1. antifluorite potassium monoxide: GW (G0W0@PBEsol) calculated energy gap 3.35 eV
2. antifluorite dilithium selenide: HSE06 calculated energy gap 3.84 eV